DFT results

PET-OMat-S (machine-learned potential) run on Hf₄Si₄P₂ICl (space group I4mm) finished: G_VRH = 66.86 GPa, VRH Young's modulus = 164.7 GPa, frequency of the highest optical mode at Γ in the computed cell = 348.0 cm^-1, Hf₂Si₂PI–Hf₂Si₂PCl mixing energy (P4mm endmembers as reference) = 23.23 meV atom⁻¹
PET-OMAD-S (machine-learned potential) run on K₂Na₃Cl₅ (space group I4/mmm) finished: G_VRH = 11.67 GPa, VRH Young's modulus = 29.51 GPa, elastic modulus C11 = 35.06 GPa, elastic modulus C12 = 19.24 GPa, elastic modulus C13 = 7.94 GPa, elastic modulus C33 = 47.56 GPa